First-principles data

Task: estimate the PBEsol+SOC + Boltzmann transport result for IrAl(110) substrate with the CsCl-type structure and a thin melt-quenched Al2O3 coating (layer with 49 atoms nm⁻², mean of 2 structures, cell cross-section 101 Å²) (remark: the same calculation in r2SCAN missed its lab check on pure metals; a learned potential made the layer; a wider cell would probably scatter more).
Answer: fraction of drift momentum lost in surface scattering, 1 - p (0 if specular) 0.372, surface-scattering contribution to the resistivity–thickness product per surface, thick-film limit, averaged over current directions 16.13 μΩ cm nm, thickness-normalised excess resistivity Δρ·d for one surface of a thick film, current in the [001] direction 12.08 μΩ cm nm and thickness-normalised excess resistivity Δρ·d for one surface of a thick film, current in the [1-10] direction 20.05 μΩ cm nm

Q: What does PBEsol + Boltzmann transport give for F/Cu(111) (fcc) with one F adatom per cell (surface cell area 89 Å²) (remark: the same calculation in r2SCAN missed its lab check)?
A: The fraction of drift momentum lost in surface scattering, 1 - p (0 if specular) is 0.312, the resistivity size-effect coefficient per surface, Δρ × t, thick-film limit is 3.60 μΩ cm nm, the diffuse scattering cross section per defect is 9.9 Å² and the increase in ρt over the clean surface, normalized to 1 defect per nm² is 1.14 μΩ cm nm.

Q: What does r2SCAN + Boltzmann transport give for Al-terminated CsCl-type NiAl(100) roughened by a half-monolayer strip of its own atoms between two straight steps (about 14.3 Å between adjacent steps, 82 Å² simulation cell area) (remark: this method missed its lab check on pure metals)?
A: The fraction of drift momentum lost in surface scattering, 1 - p (0 if specular) is 0.512, the surface-scattering contribution to the resistivity–thickness product per surface, thick-film limit, averaged over current directions is 5.82 μΩ cm nm, the size-effect resistivity increase × thickness for one surface (thick film, J ∥ [010], J ∥ steps) is 4.67 μΩ cm nm and the per-surface coefficient of the 1/thickness term in thick-film resistivity along [001], across the steps is 6.97 μΩ cm nm.

Task: estimate the r2SCAN + Boltzmann transport result for the (110) face of bcc molybdenum carrying 8.0 N atoms/nm² annealed from a random as-deposited configuration (average of 2 samples, 112 Å² surface supercell) (remark: this method missed its lab check).
Answer: fraction of drift momentum lost in surface scattering, 1 - p (0 if specular) 0.711, surface-scattering contribution to the resistivity–thickness product per surface, thick-film limit, averaged over current directions 7.49 μΩ cm nm, thickness-normalised excess resistivity Δρ·d for one surface of a thick film, current in the [001] direction 8.86 μΩ cm nm and thickness-normalised excess resistivity Δρ·d for one surface of a thick film, current in the [1-10] direction 6.12 μΩ cm nm

Task: estimate the PBEsol + Boltzmann transport result for Si-terminated C54 TiSi2(010) with one adsorbed F atom per cell (cut with its top layer 0.72 Å above the next (Ti) layer, 163 Å² surface cell, with a the shortest axis and c the longest) (remark: the same calculation in r2SCAN missed its lab check on pure metals; the bare face reconstructs in this cell).
Answer: fraction of drift momentum lost in surface scattering, 1 - p (0 if specular) 0.506, surface-scattering contribution to the resistivity–thickness product per surface, thick-film limit, averaged over current directions 9.80 μΩ cm nm, thickness-normalised excess resistivity Δρ·d for one surface of a thick film, current in the [100] direction 6.89 μΩ cm nm, thickness-normalised excess resistivity Δρ·d for one surface of a thick film, current in the [001] direction 12.85 μΩ cm nm, diffuse scattering cross section per defect 13.7 Å² and increase in ρt over the clean surface, normalized to 1 defect per nm² 2.65 μΩ cm nm

Task: estimate the PBEsol + Boltzmann transport result for CoSi2(111) (CaF2 structure type, Si termination) + 1 adsorbed Cl atom per surface unit of the calculation (cut leaving the top layer 0.77 Å over a (Co) layer, lateral cell area 147 Å²) (remark: the same calculation in r2SCAN missed its lab check on pure metals).
Answer: fraction of drift momentum lost in surface scattering, 1 - p (0 if specular) 0.502, resistivity size-effect coefficient per surface, Δρ × t, thick-film limit 9.33 μΩ cm nm, diffuse scattering cross section per defect 24.7 Å² and increase in ρt over the clean surface, normalized to 1 defect per nm² 4.58 μΩ cm nm

Task: estimate the PBEsol + Boltzmann transport result for L12 Al3Zr(111) under a thin melt-quenched SiO2 layer (layer with 39 atoms nm⁻², mean of 2 structures, cell cross-section 116 Å²) (remark: the same calculation in r2SCAN missed its lab check on pure metals; a learned potential made the layer; a wider cell would probably scatter more).
Answer: fraction of drift momentum lost in surface scattering, 1 - p (0 if specular) 0.634 and resistivity size-effect coefficient per surface, Δρ × t, thick-film limit 10.92 μΩ cm nm

Task: estimate the r2SCAN + Boltzmann transport result for Zr4Al3 (P6/mmm) (0001) plane, Al-terminated, no roughness or adsorbates (1×1 lateral periodicity) (remark: this method missed its lab check on pure metals).
Answer: fraction of drift momentum lost in surface scattering, 1 - p (0 if specular) 0.180, resistivity size-effect coefficient per surface, Δρ × t, thick-film limit 4.98 μΩ cm nm, non-specularity 1 − p of electron scattering, unrelaxed geometry (0 if specular) 0.082 and Δρ·d per surface, thick-film limit, p = 0 27.67 μΩ cm nm

Q: What does LAK + Boltzmann transport give for hcp Ru(10-10) with a flat, clean surface (cut with its top layer 0.78 Å above the next, primitive surface cell) (remark: the same calculation in r2SCAN missed its lab check)?
A: The fraction of drift momentum lost in surface scattering, 1 - p (0 if specular) is 0.441, the surface-scattering contribution to the resistivity–thickness product per surface, thick-film limit, averaged over current directions is 2.98 μΩ cm nm, the thickness-normalised excess resistivity Δρ·d for one surface of a thick film, current in the [1-210] direction is 3.25 μΩ cm nm, the thickness-normalised excess resistivity Δρ·d for one surface of a thick film, current in the [0001] direction is 2.73 μΩ cm nm, the non-specularity 1 − p of electron scattering, unrelaxed geometry (0 if specular) is 0.379 and the Δρ·d per surface, thick-film limit, p = 0 is 6.76 μΩ cm nm.

Task: estimate the r2SCAN + Boltzmann transport result for clean Si-terminated ScSi(110) surface (CrB-type structure) (as-cut d_12 = 0.60 Å, second layer (Si), 1x1 surface unit cell) (remark: this method missed its lab check on pure metals).
Answer: fraction of drift momentum lost in surface scattering, 1 - p (0 if specular) 0.652, surface-scattering contribution to the resistivity–thickness product per surface, thick-film limit, averaged over current directions 17.29 μΩ cm nm, thickness-normalised excess resistivity Δρ·d for one surface of a thick film, current in the [001] direction 1.44 μΩ cm nm, thickness-normalised excess resistivity Δρ·d for one surface of a thick film, current in the [1-10] direction 33.23 μΩ cm nm, non-specularity 1 − p of electron scattering, unrelaxed geometry (0 if specular) 0.652 and Δρ·d per surface, thick-film limit, p = 0 26.51 μΩ cm nm

Task: estimate the LAK + Boltzmann transport result for fcc Ir(100) with a thin Al2O3 capping layer generated by melt-quench (layer with 51 atoms nm⁻², mean of 2 structures, cell cross-section 118 Å²) (remark: the same calculation in r2SCAN missed its lab check; a learned potential made the layer).
Answer: fraction of drift momentum lost in surface scattering, 1 - p (0 if specular) 0.667 and resistivity size-effect coefficient per surface, Δρ × t, thick-film limit 5.01 μΩ cm nm

Task: estimate the r2SCAN + Boltzmann transport result for Al-terminated C15 Al2La(111) with a flat, clean surface (cut with its top layer 1.76 Å above the next (La) layer, primitive surface cell) (remark: this method missed its lab check on pure metals).
Answer: fraction of drift momentum lost in surface scattering, 1 - p (0 if specular) 0.941, resistivity size-effect coefficient per surface, Δρ × t, thick-film limit 29.14 μΩ cm nm, non-specularity 1 − p of electron scattering, unrelaxed geometry (0 if specular) 0.953 and Δρ·d per surface, thick-film limit, p = 0 30.98 μΩ cm nm